Within DFT-r2SCAN, an H atom (neighbours In at 1.98 Å (which has 4 O), In at 2.10 Å (5 O); nearest O at 2.57 and 2.67 Å) at an O vacancy with one H 2.6 Å away (charge -1; as H on metal; the missing O was bonded to 2 In and 1 Zn; the metals nearest to the vacant site are In at 1.5 Å, In at 1.9 Å, Zn at 3.3 Å, Zn at 3.4 Å and Zn at 3.5 Å) in amorphous InGaZnO4 of low density (5.53 g/cm³) (remark: such values missed their lab check, which had only other elements; a learned potential made the glass; the structure isn't a minimum in HSE06; metals trap two of the electrons, and in HSE06 such forms are almost never as stable as charge +1; the sign means little, as η is near 1) is found to have a ²H quadrupolar coupling constant (C_Q) of -0.023 MHz and a quadrupolar asymmetry parameter η_Q of 0.96.
Within DFT-r2SCAN, an H atom (of a hydroxyl; nearest O at 0.999 and 1.68 Å; its O has Zn at 2.08 Å (which has 4 O), In at 2.15 Å (6 O), In at 2.32 Å (6 O)) at interstitial H (charge +1; as a hydroxyl; nearest metals In at 2.5 Å, Zn at 2.5 Å, Zn at 2.8 Å, In at 2.9 Å and In at 3.0 Å) in amorphous In-Ga-Zn-O (In:Ga:Zn = 3:2:1) (remark: such values missed their lab check, which had only other elements; a learned potential made the glass) is found to have a ²H quadrupolar coupling constant (C_Q) of 0.200 MHz and a quadrupolar asymmetry parameter η_Q of 0.07.
Within LAK on r²SCAN geometries, an H atom (neighbours Zn at 1.60 Å (which has 3 O), Zn at 1.67 Å (3 O); nearest O at 2.65 and 2.68 Å) at interstitial H (charge -1; as H on metal; nearest metals Zn at 1.6 Å, Zn at 1.7 Å, Ga at 2.8 Å, Ga at 3.3 Å and Zn at 3.4 Å) in amorphous Ga-Zn-O with Ga:Zn = 1:1 (remark: such values missed their lab check, which had only other elements; a learned potential made the glass; usually not the lowest form at this charge; includes a lasting rearrangement of the glass) is found to have a ²H quadrupolar coupling constant (C_Q) of 0.061 MHz and a quadrupolar asymmetry parameter η_Q of 0.60.
An H atom (neighbours Ga at 1.55 Å (which has 4 O); nearest O at 2.35 and 2.44 Å) at interstitial H (charge -1; as H on metal; nearest metals Ga at 1.6 Å, Ga at 2.3 Å, Ga at 2.6 Å, Ga at 3.0 Å and Ga at 3.2 Å) in amorphous Ga-Zn-O with Ga:Zn = 5:1 was studied in LAK on r²SCAN geometries (remark: such values missed their lab check, which had only other elements; a learned potential made the glass; usually not the lowest form at this charge), where its ²H quadrupolar coupling constant (C_Q) equals 0.081 MHz and its quadrupolar asymmetry parameter η_Q equals 0.19.
An H atom (of a hydroxyl; nearest O at 0.969 and 2.31 Å; its O has Zn at 2.08 Å (which has 4 O), Zn at 2.21 Å (3 O), Zn at 2.24 Å (5 O)) at interstitial H (charge -1; as a hydroxyl; nearest metals Zn at 2.3 Å, Zn at 2.4 Å, Zn at 2.6 Å, Zn at 2.7 Å and Ga at 3.0 Å) in amorphous Ga-Zn-O with Ga:Zn = 1:2 was studied in HSE06 on r²SCAN geometries (remark: such values missed their lab check, which had only other elements; a learned potential made the glass; metals trap two of the electrons, and in HSE06 such forms are almost never as stable as charge +1; includes a lasting rearrangement of the glass), where its ²H quadrupolar coupling constant (C_Q) equals 0.299 MHz and its quadrupolar asymmetry parameter η_Q equals 0.04.
Within DFT-r2SCAN, an H atom (neighbours Ga at 1.53 Å (which has 3 O), In at 2.38 Å (5 O); nearest O at 2.40 and 2.57 Å) at an O vacancy holding one H (charge -1; as H on metal; the missing O was bonded to 2 In and 2 Ga; nearest metals In at 1.6 Å, In at 2.0 Å, Ga at 2.2 Å, Ga at 3.0 Å and Ga at 3.3 Å) in amorphous In-Ga-O with In:Ga = 2:1 (remark: such values missed their lab check, which had only other elements; a learned potential made the glass; it may ionize in a larger cell; metals trap two of the electrons, and in HSE06 such forms are almost never as stable as charge +1; includes a lasting rearrangement of the glass) is found to have a ²H quadrupolar coupling constant (C_Q) of 0.087 MHz and a quadrupolar asymmetry parameter η_Q of 0.06.
An H atom (neighbours Ga at 1.55 Å (which has 3 O); nearest O at 2.49 and 2.55 Å) at an O vacancy holding one H (charge +1; as H on metal; the missing O was bonded to 1 In and 2 Ga; nearest metals Ga at 1.7 Å, In at 2.2 Å, Ga at 2.8 Å, Ga at 3.0 Å and Ga at 3.3 Å) in amorphous In-Ga oxide (In:Ga = 1:5) was studied in LAK on r²SCAN geometries (remark: such values missed their lab check, which had only other elements; a learned potential made the glass; includes a lasting rearrangement of the glass), where its ²H quadrupolar coupling constant (C_Q) equals 0.079 MHz and its quadrupolar asymmetry parameter η_Q equals 0.08.
Within HSE06 on r²SCAN geometries, an H atom (of a hydroxyl; nearest O at 1.017 and 1.53 Å; its O has In at 2.08 Å (which has 3 O), In at 2.21 Å (6 O), In at 2.43 Å (5 O)) at interstitial H (charge -1; as a hydroxyl; nearest metals In at 2.6 Å, In at 2.6 Å, In at 2.7 Å, In at 2.8 Å and In at 3.1 Å) in amorphous In-Ga-Zn oxide (In:Ga:Zn = 10:1:1) (remark: such values missed their lab check, which had only other elements; a learned potential made the glass; it may ionize in a larger cell; metals trap two of the electrons, and in HSE06 such forms are almost never as stable as charge +1) is found to have a ²H quadrupolar coupling constant (C_Q) of 0.155 MHz and a quadrupolar asymmetry parameter η_Q of 0.07.